am-SiO2 with a surface OH concentration of 4.1 per nm², Si atom (in a molecule with no bond to the surface; bonded to 2 H and 2 N) of intact adsorbed SiH2(NEt2)2, surface concentration Γ = 0.69 nm⁻²; PBEsol ΔSCF on r2SCAN+rVV10 geometries (remark: not checked against measurements; one small patch, and a learned potential made the glass; the surface is metastable, as it has a lower form); core-level Si 2p3/2 binding-energy shift (relative to Si bonded to 2 H and 2 N in gaseous SiH2(NEt2)2): 0.15 eV